DFT results

crystal & space group & case & method & remark & result \\
\hline
(11$\bar{2}$0)-oriented trigonal NiPdSn$_{2}$ surface & No. 164 & 8.0 Å thick & HSE06 & - & calculated band gap 0.00 eV \\
orthorhombic BaIn$_{2}$S$_{2}$Se$_{2}$ & No. 66 & neutral Vac$_{\mathrm{Se}}$, 28 atoms per supercell & HSE06 & - & calculated widest gap near the Fermi level 1.675 eV; calculated gap between filled and empty levels 1.675 eV \\
tetragonal Ge$_{2}$RhYZn & No. 119 & - & PBEsol & - & density of states within about 0.2 eV of the Fermi level 0.386 states/eV per atom \\
rhombohedral Al$_{3}$Ga$_{2}$InSb$_{6}$ & No. 146 & - & r²SCAN & - & lattice constant a 7.603 Å; lattice constant c 21.69 Å; density 4.889 g/cm³; mean distance to the nearest neighbour 2.676 Å; mean distance from Sb to its 4 nearest neighbours 2.697 Å \\
(1 1 0)-oriented monoclinic Ag$_{7}$In$_{3}$ surface & No. 12 & 8.1 Å thick & WC & doubtful: it includes the strain energy of another functional's geometry & surface energy 1.09 J/m² \\
CoTi & - & (001) thin film, thickness t ≈ 8 Å & PBEsol & - & lattice constant a 2.935 Å; lattice constant b 17.58 Å; mean distance to the nearest neighbour 2.400 Å; height between the outermost atoms 6.165 Å \\
tetragonal ordered Zr$_{4}$PtIn$_{1.5}$Ga$_{1.5}$ & No. 139 & - & r²SCAN & - & formation energy -0.61 eV per atom \\
rhombohedral I$_{6}$Na$_{2}$Te & No. 148 & - & TASK & doubtful & hole mass (harmonic mean over directions) 2.357 m_e \\